With r2SCAN+rVV10//rev-vdW-DF2, we obtain for the reaction Rh(EtCp)(chd)* → Rh(EtCp)* + chd* on Rh(111) precovered with 5.7 NH per nm² (1.57 nm² cell, chd: 1,3-cyclohexadiene) (remark: the same calculation in rev-vdW-DF2 missed its lab check on clean surfaces' barriers; the path may rise further; a lower path may have been missed; only an estimate, as no saddle converged; the slab's lower magnetic state isn't used) an intrinsic activation energy of the surface step, from the adsorbed reactant of 1.65 eV and an E_TS − E(gas-phase reactant) of 0.41 eV.
Calculations on a surface Hf atom (bonded to 7 O; 1.4 Å below the adsorbate-free surface's top heavy atom) beside reacted XeF2 (split into Xe (with no bond to the surface) and 2 × F (on Hf)) on hydroxylated m-HfO2(001) slab with 7.6 bridge-bonded OH per nm² of surface (coverage = 0.95/nm2) with r2SCAN on r2SCAN+rVV10 geometries (remark: other products may be lower) yield a Bader charge on Hf in the ground state of 2.62 e and a Bader charge of Hf with the core hole (hole charge included) of 2.76 e.
With DFT (r2SCAN), we obtain for an In atom (bonded to 6 O; 3.47 Å from the defect) at interstitial H (charge -1; as a hydroxyl; nearest metals In at 2.6 Å, In at 2.7 Å, In at 3.2 Å, In at 3.2 Å and In at 3.4 Å) in amorphous In-Zn oxide (In:Zn = 1:1) (remark: not checked against measurements; a learned potential made the glass; it may ionize in a larger cell; metals trap two of the electrons, and in HSE06 such forms are almost never as stable as charge +1; without the cell's charged background, about 0.2 eV higher per unit of positive charge; with the core hole its sign may differ) an In 1s XPS binding energy shift (initial-state approximation) referenced to the mean of all In sites in the defect-free film of 0.06 eV and an In 1s BE shift (initial state only, same atom, defective minus pristine) of -0.14 eV.
Calculations on Mo–O bond cleavage in MoO2(OH)-OMoO2OH (a cluster model of MoO3) by HF in aqueous solution (6 added explicit waters, c(etchant) = 1 mol/L, via initial addition of the new group to the metal) with PBE0-D3(BJ)/SMD//B3LYP-D4 (remark: this method missed its lab check; includes the metal's uptake of water; the metal may hold too few waters; forms with a further bridge, which can be much lower, were left out) yield a G(reactant complex) − G(separated reactants) at 25 °C of 22.0 kJ/mol, a free energy of TS1 (Mo–F formation with H transfer) relative to the isolated reactants at 25 °C of 24.3 kJ/mol, a free-energy difference at 25 °C (first intermediate, with the bond intact and a non-water entering group attached to the metal, minus separated reactants) of -3.7 kJ/mol, a TS2 free energy referenced to the free reactants (H-transfer step, T = 25 °C) of 3.1 kJ/mol, a relative Gibbs energy ΔG of INT2 (bond uncleaved, incoming non-water group bound to the metal, 25 °C, separated reactants as zero) of 18.3 kJ/mol and a TS3 free energy vs. free reactants (Mo-O bond rupture, 25 °C) of 31.8 kJ/mol.
Calculations on the etch step Cl2(g) → Cl (on 2 Au) + Cl (on 3 Au) (Cl2 breaking its Cl-Cl bond) on bare Au(111) (1.16 nm² cell) with RPBE//r2SCAN+rVV10 (remark: not checked against measurements) yield a reaction energy ΔE_r from the isolated reactants to the product of -1.13 eV.
Calculations on an Al atom (bonded to H and 2 C, and to Cl of the surface) of intact adsorbed AlHMe2 on dimerized Si(100) (2×1) with a monolayer of Cl, one on each dimer atom (coverage = 0.85/nm2) with r2SCAN+rVV10 (remark: at best metastable, as a reacted form is lower) yield an interatomic distance between bonded Al and H atoms of 1.64 Å, an interatomic distance between bonded Al and C atoms of 1.95 Å, a d(Al–Cl_surf) of 2.53 Å and a Δz above the uppermost heavy atom of the adsorbate-free surface of 1.4 Å.
With DFT (r2SCAN), we obtain for Zn on Ga's site in alpha-Ga2O3 (R-3c) (charge +1, 2 unpaired electrons) a Zn–O distance to the 3 nearest O neighbors of 1.97 Å and a d(Zn–O) for the 4th–6th nearest O atoms of 2.09 Å.
With DD-PBE0 on HSE06 geometries, we obtain for a Li-for-Ga substitution neighboring a S-for-N substitution in GaN (gallium mononitride) (charge +1, spin 1, about Cs symmetry, nucleus: N with 4 Ga at 1.94 to 1.96 Å, 3.0 Å from the atom with the most spin, mean of 2 alike) an isotropic part of the nitrogen-14 hyperfine tensor of 1.41 MHz, a ¹⁴N dipolar HFCC A_dip (A∥ = A_iso + 2A_dip) of 1.33 MHz, a ¹⁴N NQCC of 0.23 MHz and an atomic spin population (Voronoi partitioning) of 0.046 electrons.
With ωB97X-D3(BJ), we obtain for the reactant complex of the gas-phase ligand exchange Sn(N(CH3)2)4 + SiH2Cl2 → Sn(N(CH3)2)3Cl + SiH2ClN(CH3)2 (in the singlet electronic state) a distance between the Sn and N atoms whose bond is broken in the reaction of 2.05 Å, a Mayer bond order of the Sn–N bond broken in the reaction of 0.75, a distance between the Si and Cl atoms whose bond is broken in the reaction of 2.14 Å, a Mayer bond order of the Si–Cl bond broken in the reaction of 0.97, a Sn–Cl separation for the bond created by the reaction of 4.71 Å and a bond order (Mayer) of the Sn–Cl bond formed on going from reactants to products of 0.00.
Calculations on a surface As atom (bonded to 2 Ga and In, and to C of the adsorbate; 0.4 Å below the adsorbate-free surface's top heavy atom) beside intact adsorbed hexafluoroacetylacetone (enol) on clean In0.5Ga0.5As(110) slab (coverage = 0.69/nm2) with r2SCAN ΔSCF on r2SCAN+rVV10 geometries (remark: its lab check passed, but had no case like this; the alloy is an ordered stand-in) yield an As 3d5/2 BE shift from the substrate signal of 0.71 eV, an As 3d5/2 XPS shift due to initial-state effects, measured from the substrate's own peak of 0.59 eV and a screening component of the substrate-referenced arsenic 3d5/2 binding-energy shift of 0.12 eV.
With DFT (r2SCAN), we obtain for Si- and Ti-codoped o-HfO2 (Pca2₁), Si at 6.25% and Ti at 6.25% of the cation sublattice (zero external stress, single Hf28Si2Ti2O64 SQS cell, concerted ferroelectric switching via tetragonal geometry) (remark: not checked against measurements; the polar phase is strongly distorted; the tetragonal structure is distorted) a polarization reversal barrier of 23.2 meV per formula unit, a ΔE between final and initial polarization states, E_final − E_initial, with dopants kept on their original sites of 21.9 meV per formula unit and a c-axis spontaneous polarization, half the polarization change on switching of 26.5 μC/cm2.
With r2SCAN+rVV10, we obtain for a 5-atom palladium nucleus on the clean NiAl(110) surface (lowest-lying isomer found, unreacted with the support) (remark: this method missed its lab check) an average adatom–adatom binding energy per atom of the cluster, isolated-adatom reference (positive = attractive) of 0.18 eV, a cohesive energy per atom of the adsorbed cluster, including its bonding to the surface, vs. free atoms (positive = bound) of 4.40 eV and a reaction energy for dissociation into adsorbed fragments of 3 and 2 atoms of 0.54 eV.
Calculations on the band of the Si-O stretch of OH bonded to Si (mixed with the bend of OH bonded to Si; motion of the slab's own bonds; 10 modes per cell) at the reacting site before the step O-H* + RuCpEt(CO)2 → O-Ru(C5H5)(CO)2* + C2H6 on (101) surface of α-cristobalite SiO2 with 4.9 Q³ silanols/nm² (lateral cell size 1.6 nm²) with DFT (PBEsol) yield a d_avg of the bonds involved in the stretching mode of 1.642 Å.
Calculations on interstitial O in a non-crystalline In-Ga-Zn mixed oxide (In:Ga:Zn = 4:1:1 by moles of metal) (at a site where it rests at charge 0 as a peroxide ion, with O bonded to Ga at 2.00 Å, In at 2.26 Å, Zn at 2.30 Å, and O bonded to Zn at 1.99 Å, Ga at 2.03 Å, In at 2.28 Å, Fermi level at the conduction band minimum, against ½O2) with hybrid DFT (HSE06) (remark: a learned potential made the glass; not checked against measurements, and a related check on crystals missed; one site in one model; includes a lasting rearrangement of the glass) yield a formation energy in charge state 0 of 1.21 eV and a formation energy in charge state -2 of -0.87 eV.
With harmonic transition-state theory on r2SCAN+rVV10//rev-vdW-DF2, we obtain for the dissociation of adsorbed HfHCl2 into adsorbed HfCl2 and H on the Hf/N-terminated HfN(100) surface (remark: the same calculation in rev-vdW-DF2 missed its lab check on barriers) a log10 of the forward rate constant in s⁻¹ at 200 °C of 5.3, a log10 of the forward rate constant in s⁻¹ at 300 °C of 6.7, a log10 of the forward rate constant in s⁻¹ at 400 °C of 7.7 and a log10 of the site-normalized backward rate constant in s⁻¹ at unit coverages, 300 °C of 8.8.
Calculations on an O atom (bonded to 1 In, 1 Ga and 2 Zn; 2.33 Å from the defect) at interstitial H (charge -1; as H on metal; nearest metals In at 1.9 Å, Ga at 1.9 Å, Zn at 2.0 Å, Ga at 3.1 Å and Ga at 3.3 Å) in amorphous In-Ga-Zn oxide (In:Ga:Zn = 1:3:2) with HSE06 on r2SCAN geometries (remark: such values missed their lab check; a learned potential made the glass; usually not the lowest form at this charge) yield a ¹⁷O quadrupolar coupling constant C_Q of -1.50 MHz.
With G0W0@ωB97X-D3(BJ)//ωB97X-D3(BJ), we obtain for gaseous Ir(acac)(CO) (name: (acetylacetonato)(carbonyl)iridium) (remark: not checked against measurements) a vertical ionization energy from occupied level 19 (counted from the HOMO, degenerate levels as one) of 17.3 eV, a vertical ionization energy from occupied level 20 (counted from the HOMO, degenerate levels as one) of 18.0 eV, a vertical ionization energy from occupied level 21 (counted from the HOMO, degenerate levels as one) of 18.9 eV, a vertical ionization energy from occupied level 22 (counted from the HOMO, degenerate levels as one) of 19.8 eV, a vertical ionization energy from occupied level 23 (counted from the HOMO, degenerate levels as one) of 23.0 eV and a vertical ionization energy from occupied level 24 (counted from the HOMO, degenerate levels as one) of 24.3 eV.
With ωB97M-V//ωB97X-D3(BJ), we obtain for the gas-phase protolysis MoO(CH3O)Cl3 + CH3OH → MoO(CH3O)2Cl2 + HCl an Eckart transmission coefficient for the highest-energy transition state at 100 °C of 1, an Eckart transmission coefficient for the highest-energy transition state at 200 °C of 1, an Eckart transmission coefficient for the highest-energy transition state at 300 °C of 1 and an Eckart transmission coefficient for the highest-energy transition state at 400 °C of 1.
Calculations on an Al-for-Y substitution neighboring a Ca-for-Y substitution in cubic yttrium sesquioxide (Ia-3) (charge 0, spin 1/2, on the Y site with 6 O at a mean 2.28 Å and the Y site with 6 O at a mean 2.28 Å, about C1 symmetry, nucleus: Y with 6 O at 2.22 to 2.40 Å, 2.22 Å from the atom with the most spin) with r2SCAN on HSE06 geometries (remark: a lower, rearranged state exists; the isotropic part lacks core polarization) yield an isotropic hyperfine constant a of yttrium-89 of 9.12 MHz and an anisotropic ⁸⁹Y hyperfine parameter b (A∥ = a + 2b) of 0.23 MHz.
With TASK on r2SCAN+rVV10 geometries, we obtain for a shorted thin-film capacitor of wurtzite-structured Al0.67Sc0.33N(0001) with Ti-terminated TiN(111) as top and bottom electrodes (8 cation planes thick, ordered alloy with zigzag chains of the rarer cation, rock-salt TiN strained to fit the film, abrupt single-domain model, with Pt in place of the metal of the electrode's first plane at its top interface, at the bottom electrode) (remark: the same calculation in r2SCAN+rVV10 missed its lab check; the electrode is strained by up to 5.6%; an electrode reconstructed; includes any change in the interface's bonding) a ΔΦ_B for electrons (P away from electrode − P toward electrode) of -1.16 eV.
With LC-ωPBE, we obtain for a C dangling bond (backed by three C) near the interface of SiO2 on diamond(111) (0.7 Å into the diamond from interface 2, total charge 0, reaction: C• + H2 → C-H + H) (remark: one path at one site in one model; not checked against measurements) an energy barrier from the initial state to the transition state of 0.54 eV, a reverse activation energy of 0.69 eV and a reaction energy of -0.14 eV.
With rev-vdW-DF2//r2SCAN+rVV10, we obtain for the ligand transfer Cl* + Sn(acac)2 → acac* + SnCl(acac), which hands acac to a top La atom (originally bonded to 8 Cl) on LaCl3 surface with (10-10) orientation (lateral cell area of 1.96 nm²) (remark: not checked against measurements) a relative energy of the most stable bound configuration found, referenced to the separated reactants of -1.95 eV and a reaction energy from the most strongly bound state found to the separated products of 1.24 eV.
With ωB97M-V/C-PCM//B3LYP-D4, we obtain for the aqueous cleavage of the Si-Br bond of Si(SiH3)3-Br (a cluster model of silicon after a halogen's etch) by water (no further explicit waters, etchant at 1 mol/L, direct path with no adduct) (remark: this method missed its lab check) a G(reactant complex) − G(separated reactants) at 25 °C of 13.3 kJ/mol and a Gibbs free energy of the product complex relative to the separated reactants at 25 °C of 39.4 kJ/mol.
With LAK on r2SCAN geometries, we obtain for a Zn atom (bonded to 4 O; 3.43 Å from the defect) at interstitial H (charge -1; as a hydroxyl; nearest metals Zn at 2.3 Å, In at 2.5 Å, Zn at 2.6 Å, In at 2.8 Å and In at 2.8 Å) in amorphous In-Ga-Zn oxide (In:Ga:Zn = 2:1:3) (remark: such values missed their lab check; a learned potential made the glass; it may ionize in a larger cell; metals trap two of the electrons, and in HSE06 such forms are almost never as stable as charge +1) an electric quadrupole interaction constant C_Q(⁶⁷Zn) of 12.7 MHz.
Calculations on an extra Mo atom in OSG (SiCOH) in which one quarter of the bridges are CH2 (charge: 0, configurational average over supercells) with DFT (r2SCAN) (remark: the glass is a bond-switching model) yield a QTAIM charge of Mo at the transition state of migration of 0.81 e and a deformation energy of the glass at the diffusion transition state of 5.08 eV.
Calculations on the Ti vacancy in anatase (titanium(IV) oxide) (spin magnetic moments of 1 and 0 μB in charge states -3 and -4, respectively) with HISS + one-dimensional multiphonon theory with HSE06 coupling (remark: one charge is never the lowest (negative U); the host also self-traps holes; from an extrapolated curve; near or past the s-wave limit, so it only shows fast capture; such values missed their lab check badly, and real capture can be far faster) yield a σ_p(T = 300 K) for direct multiphonon capture of a hole at a defect of charge -4 of 2.1e-13 cm².
Calculations on a P-for-Al substitution in AlN (aluminium nitride) (net magnetization 1 μB (q = +1), 0 μB (q = 0), metastable geometry for q = 0) with DFT (r2SCAN) (remark: one charge is never the lowest (negative U); this method missed its lab check) yield a (+1/0) charge transition level above the VBM of 2.99 eV and a (+1/0) charge transition level below the CBM of 1.92 eV.
With RPBE//r2SCAN+rVV10, we obtain for the reaction O-H* + O-Zr(C5H5)(NMe2)2* → (O)2Zr(C5H5)(NMe2)* + HNMe2 (later ligand exchange; following O-H* + ZrCp(NMe2)3 → O-Zr(C5H5)(NMe2)2* + HNMe2; the grafted Zr is bonded to one O and one OH of the surface) on hydroxyl-terminated hexagonal La2O3(0001) with a surface OH density of 10.0 nm⁻² (1.20 nm² slab cell) (remark: r2SCAN+rVV10 missed its lab check on barriers; may be largely strain; other bonds change too) an activation barrier, largest rise from a minimum to a saddle of 0.46 eV and an activation energy of the reverse reaction starting from the adsorbed products of 0.48 eV.
Calculations on a Hf-for-Zr substitution neighboring a Mg-for-Zr substitution in monoclinic zirconium(IV) oxide (P21/c) (charge -1, spin 1/2, about C1 symmetry, nucleus: O with 1 Hf at 2.05 Å and 2 Zr at 2.08 to 2.21 Å, 2.68 Å from the atom with the most spin) with r2SCAN on HSE06 geometries (remark: this charge is never the stable one; in a test radical the isotropic part was over 25% off the all-electron value) yield a ¹⁷O isotropic hyperfine coupling constant of -15.5 MHz and a ¹⁷O dipolar hyperfine coupling T (A∥ = a_iso + 2T) of -12.1 MHz.
Calculations on the aqueous equilibrium [Hf(C2H3O2)2(OH)2(H2O)2] ⇌ [Hf(C2H3O2)2(OH)3(H2O)]⁻ + H⁺ (ligand, in any protonation state: acetate) with ωB97M-V/SMD//B3LYP-D4 with no outer waters and a literature proton hydration energy (remark: this method missed its lab check; the method's mean absolute error on like measurements is 4.1 log units) yield a pK_a at 25 °C of 4.9 and a standard free energy of reaction (ΔG°_r, 25 °C) of 27.9 kJ/mol.
With r2SCAN+rVV10 on r2SCAN geometries, we obtain for cleavage on the (111) plane of AlAs (F-43m) (with a stepped cut in a cell of 8.03 × 8.03 Å at 60°) (remark: not checked against measurements; may depend on the slab's thickness) a Griffith work of fracture after relaxation (both fracture surfaces together, lowest-energy structure identified by r2SCAN) of 2.28 J/m2.
With DFT (r2SCAN), we obtain for NaCl (common salt) (Fm-3m) (tensile axis ∥ [100], all other σ_ij = 0) a lowest phonon frequency at 9.4% tensile strain (small-supercell wavevectors, translational modes excluded, negative if imaginary) of 1.17 THz and a lowest phonon frequency at 10% tensile strain (small-supercell wavevectors, translational modes excluded, negative if imaginary) of 0.42 THz.